| Crystal | Space group | Functional | Result |
|---|---|---|---|
| Y4In3Ga | P4/mmm | r2SCAN | absorptive part of the interband relative permittivity at 0.5 eV 19; absorptive part of the interband relative permittivity at 0.75 eV 33; absorptive part of the interband relative permittivity at 1 eV 31; absorptive part of the interband relative permittivity at 1.25 eV 42; absorptive part of the interband relative permittivity at 1.5 eV 33; absorptive part of the interband relative permittivity at 2 eV 26 |
| Mg3Ag4Al2 | C2/m | r2SCAN | absorptive part of the interband relative permittivity at 3 eV 8.3; absorptive part of the interband relative permittivity at 5 eV 2.0 |
| SrAg5Se4 | Immm | r2SCAN | absorptive part of the interband relative permittivity at 3 eV 3.3; absorptive part of the interband relative permittivity at 5 eV 7.7 |
| tetragonal Sc2Zr2BiSb | No. 107 | r2SCAN | absorptive part of the interband relative permittivity at 0.5 eV 66; absorptive part of the interband relative permittivity at 0.75 eV 39; absorptive part of the interband relative permittivity at 1 eV 19; absorptive part of the interband relative permittivity at 1.25 eV 17; absorptive part of the interband relative permittivity at 1.5 eV 16; absorptive part of the interband relative permittivity at 2 eV 13 |
| rhombohedral ordered Hf0.5Ti0.5As | No. 160 | r2SCAN | absorptive part of the interband relative permittivity at 0.5 eV 37; absorptive part of the interband relative permittivity at 0.75 eV 53; absorptive part of the interband relative permittivity at 1 eV 38; absorptive part of the interband relative permittivity at 1.25 eV 31; absorptive part of the interband relative permittivity at 1.5 eV 24; absorptive part of the interband relative permittivity at 2 eV 17 |
| monoclinic NiInZrTe3 | No. 11 | r²SCAN+rVV10 | absorptive part of the interband relative permittivity at 3 eV 12; absorptive part of the interband relative permittivity at 5 eV 8.7 |
| orthorhombic FeCoNiPt | No. 47 | r2SCAN | absorptive part of the interband relative permittivity at 3 eV 15; absorptive part of the interband relative permittivity at 5 eV 5.9 |
| Y2RhPt5 | Pbam | r2SCAN | absorptive part of the interband relative permittivity at 3 eV 17; absorptive part of the interband relative permittivity at 5 eV 12 |
| Y2Ir4ZnGa3 | P-4m2 | r2SCAN | absorptive part of the interband relative permittivity at 3 eV 15; absorptive part of the interband relative permittivity at 5 eV 6.4 |
| hexagonal VWPd6 | No. 187 | r2SCAN | absorptive part of the interband relative permittivity at 3 eV 21; absorptive part of the interband relative permittivity at 5 eV 6.6 |
| monoclinic La6GeP2S3 | No. 12 | r²SCAN+rVV10 | absorptive part of the interband relative permittivity at 0.5 eV 3.4; absorptive part of the interband relative permittivity at 0.75 eV 2.2; absorptive part of the interband relative permittivity at 1 eV 2.4; absorptive part of the interband relative permittivity at 1.25 eV 4.8; absorptive part of the interband relative permittivity at 1.5 eV 5.3; absorptive part of the interband relative permittivity at 2 eV 4.0 |
| V4Mo3Ru | Pmmm | r2SCAN | absorptive part of the interband relative permittivity at 0.5 eV 65; absorptive part of the interband relative permittivity at 0.75 eV 45; absorptive part of the interband relative permittivity at 1 eV 48; absorptive part of the interband relative permittivity at 1.25 eV 44; absorptive part of the interband relative permittivity at 1.5 eV 36; absorptive part of the interband relative permittivity at 2 eV 32 |
| YRhAl11 | C2/m | r2SCAN | absorptive part of the interband relative permittivity at 0.5 eV 159; absorptive part of the interband relative permittivity at 0.75 eV 105; absorptive part of the interband relative permittivity at 1 eV 68; absorptive part of the interband relative permittivity at 1.25 eV 56; absorptive part of the interband relative permittivity at 1.5 eV 44; absorptive part of the interband relative permittivity at 2 eV 28 |
| BaPdGa | P213 | r2SCAN | absorptive part of the interband relative permittivity at 0.5 eV 37; absorptive part of the interband relative permittivity at 0.75 eV 17; absorptive part of the interband relative permittivity at 1 eV 12; absorptive part of the interband relative permittivity at 1.25 eV 15; absorptive part of the interband relative permittivity at 1.5 eV 14; absorptive part of the interband relative permittivity at 2 eV 21 |
| tetragonal V2MoMn3 | No. 123 | r2SCAN | absorptive part of the interband relative permittivity at 0.5 eV 52; absorptive part of the interband relative permittivity at 0.75 eV 38; absorptive part of the interband relative permittivity at 1 eV 30; absorptive part of the interband relative permittivity at 1.25 eV 28; absorptive part of the interband relative permittivity at 1.5 eV 25; absorptive part of the interband relative permittivity at 2 eV 18 |
| HfPdAg | Cmcm | r2SCAN | absorptive part of the interband relative permittivity at 0.5 eV 5.1; absorptive part of the interband relative permittivity at 0.75 eV 6.5; absorptive part of the interband relative permittivity at 1 eV 12; absorptive part of the interband relative permittivity at 1.25 eV 17; absorptive part of the interband relative permittivity at 1.5 eV 11; absorptive part of the interband relative permittivity at 2 eV 14 |